DFT (PBEsol) gives the (100) surface of NaYBi [I4/mmm] (7.2 Å film) a work function of 3.35 eV.

DFT (LDA) gives the WTiC(11-20) surface [P3m1, No. 156] (thickness t = 6.0 Å) a theoretical band gap of 0.00 eV.

DFT (LDA) predicts that SnNiCuAg [F-43m, No. 216] has a density of states within about 0.2 eV of the Fermi level of 0.423 states/eV per atom and a mean Fermi velocity of 7.826 10⁵ m/s.

DFT (PBE) predicts that AlAg2Mg [Fm-3m, No. 225] has a density of states within about 0.2 eV of the Fermi level of 0.214 states/eV per atom and a mean Fermi velocity of 13.02 10⁵ m/s.

DFT (PBE) predicts that the (10-10) surface of Ti2AlC MAX phase [P63/mmc] (5.3 Å film) has a work function of 4.24 eV.

DFT (PBE) predicts that Ge(As) in CuAgMg2As2 [P-4m2, No. 115] (substitution level 1/8) has a lattice constant a of 4.060 Å, a lattice constant c of 6.631 Å, a mean distance from the doped site to its 9 nearest neighbours of 2.757 Å and a change in volume per atom of -0.006 %.

DFT (PBEsol) gives the TaHf2C3(010) surface [Immm, No. 71] (thickness t = 9.1 Å) a density of states within about 0.2 eV of the Fermi level of 0.210 states/eV per atom.

DFT (PBE) predicts that the ordered ZnSe0.5Te0.5(11-20) surface [P3m1, No. 156] (thickness t = 4.2 Å) has a mean distance to the nearest neighbour of 2.454 Å, a distance between the film's outermost nuclei of 2.775 Å and a shortest distance between two atoms of 2.403 Å.